xenon (space group Fm-3m)
functional: HSE06+BSE
ground-state direct-exciton binding energy: 1.562 eV
energy of the lowest optically active exciton: 5.821 eV
onset of the high-absorption region (α ≥ 10/μm): 5.596 eV
power reflection coefficient at 589 nm: 5.346 %
n at 589 nm: 1.601
observed: Xe (fcc, Fm-3m): exciton binding energy 1.02 eV (Wannier series Rydberg, fitted for n >= 2); Xe (solid, Fm-3m): refractive index 1.49 (at 488 nm, 60 K)

Ti2VPtN (space group P4/mmm)
functional: vdW-DF-C09
E_form: -1.31 eV per atom

TiMnTe4 (space group C2/m), at 6 GPa
functional: PBEsol+DMFT
max. long-lived d moment (PM state): 3.136 Bohr magnetons
largest instantaneous d-electron local moment: 3.366 Bohr magnetons

Ca3Au2Zn2Sb4 (space group P-3m1), +2.4% biaxial strain in the (0001) plane
functional: WC
N(E) within ~0.4 eV of E_F: 0.135 states/eV per atom

ZrGeSi4N8 (space group I-4)
functional: DFT (PBEsol)
remark: without LO-TO splitting
highest phonon wavenumber at q = 0 (without LO–TO splitting): 934 cm^-1

Ba2ZrGeO6 (space group P4/mmm), P4/mmm order with 67% unlike pairs
functional: N12
energy relative to the ordered Fm-3m structure: 28.21 meV atom⁻¹

ZrTaCrC (space group P-6m2)
functional: r2SCAN meta-GGA
total magnetic moment per atom: 0.46 Bohr magnetons per atom

NaRhCl6 (space group R-3)
functional: AM05
remark: doubtful: it includes the strain energy of another functional's geometry
E_form: -0.77 eV per atom

Zr6ZnSb2 (space group P-62m), at 2 GPa
functional: r2SCAN meta-GGA
length of lattice vector a: 7.664 angstrom
lattice constant c: 3.822 angstrom
density ρ: 7.313 g cm⁻³
average nearest-neighbor distance ⟨d_NN⟩: 2.850 angstrom
minimum first-shell coordination distance d_min of Zr: 2.674 angstrom
d_max from Zr to its first coordination shell: 3.309 angstrom

Lu3IrO (space group R-3c)
functional: SevenNet-0 (machine-learned potential)
E_form: -1.52 eV per atom

LuInS3 (space group Cmc2_1)
functional: HSE06+D3(BJ)
calculated energy gap: 2.95 eV

HgMg3Se2Te2 (space group R3m)
functional: r2SCAN meta-GGA
CBM effective mass: 0.14 m0

chalcopyrite magnesium silicon nitride (space group I-42d)
functional: PET-OMAD-S (machine-learned potential)
atomic volume: 10.6 Å³/atom

NaTaSe3 (space group Pnma), at 3 GPa
functional: DFT (PBEsol)
density ρ: 6.411 g cm⁻³
average nearest-neighbor distance ⟨d_NN⟩: 2.535 angstrom
first-shell ⟨d⟩ at the Se site: 2.710 angstrom

AsTe2 (space group R-3m), on the lattice of AsSe2
functional: DFT-LDA
N(E) within ~0.2 eV of E_F: 0.476 states/eV per atom

RuPt (space group P4/mmm), +2.25% shear strain between [001] and [100]
functional: LDA (VWN)
calculated energy gap: 0.00 eV